C40 NbSi2 by r2SCAN meta-GGA → states at the Fermi level per eV per atom of its element (Nb 4d) 0.73, states at the Fermi level per eV per atom of its element (Si 3p) 0.11